the transition state for diffusion of F into the Cu(111) surface, 2.0 F atoms/nm², between its most stable site up to 2.15 Å deep and that 2.15 to 4.3 Å deep by rev-vdW-DF2 (remark: the saddle leads to a state with a displaced host atom) -> lower frequency of the two F modes orthogonal to the reaction coordinate in a rigid host 268 cm^-1, upper transverse-mode frequency of fluorine in the rigid-lattice approximation 302 cm^-1